DFT results

## α-VO(SO4) (P4/n)
DFT (r2SCAN) results
formation energy per atom: -1.91 eV atom⁻¹
observed: VO(SO4) (phase not stated): formation enthalpy -312.5 kcal/mol (298 K)

## Os1 P1 S1 (P2$_{1}$/c, monoclinic)
r2SCAN+rVV10 results
formation energy per atom: -0.58 eV atom⁻¹

## Mg2HgP2 (R-3m)
r2SCANh results
formation energy per atom: -0.49 eV atom⁻¹

## gugiaite (Ca$_{2}$BeSi$_{2}$O$_{7}$)
DFT (r2SCAN) results
formation energy per atom: -3.24 eV atom⁻¹